Crystal  Space group  Method  Small-sphere absorption in water over the 400–700 nm range [μm²/μm³]  Small-sphere absorption in water over the 700–1350 nm range [μm²/μm³]
Mg-Al-Bi compound Mg14AlBi  Amm2  DFT (r2SCAN)  6.0  1.3
Mo-Ni-Al compound MoNi6Al  P4/mmm  DFT (r2SCAN)  10  2.4
W-Fe-Pt compound WFe4Pt  F-43m  DFT (r2SCAN)  11  3.7
Ca-Pd-In compound CaPd4In3  P4/mmm  DFT (r2SCAN)  27  7.0
niobium ruthenium telluride (NbRuTe)  R-3m  r2SCAN+rVV10  6.7  1.6
Ba-Mg-Zn compound BaMgZn2  Pnma  DFT (r2SCAN)  22  5.2
K-Ir-In compound KIrIn3  Pm-3m  DFT (r2SCAN)  11  2.0
CaRh2Ge2  P4/nmm  DFT (r2SCAN)  25  5.1
SmNi2Ge2  I4/mmm  DFT (r2SCAN)  19  9.3
Nb-V-Rh compound NbV5Rh2  P-4m2  DFT (r2SCAN)  10  2.5
HfTi3Al3  P63/m  DFT (r2SCAN)  12  4.2
Rh-Mn-In compound Rh2MnIn  P4/mmm  DFT (r2SCAN)  15  6.3